an O vacancy holding one H in amorphous InGaZnO4 (cooled at 3 K/ps), Fermi level at the conduction band minimum, against ½O2 and ½H2 | DD-PBE0 (remark: a learned potential made the glass; not checked against measurements; some of its traps are shallow in r2SCAN, and may ionise in a larger cell) | site-to-site variation (standard deviation) of ΔHf for the defect with charge -1: 0.49 eV
V_O in a-In-Ga-Zn-O (In:Ga:Zn = 2:1:1), EF at the CBM, referenced to ½O2 | HISS (remark: a learned potential made the glass; not checked against measurements; some of its traps are shallow in r2SCAN, and may ionise in a larger cell) | site-to-site variation (standard deviation) of ΔHf for the defect with charge 0: 0.43 eV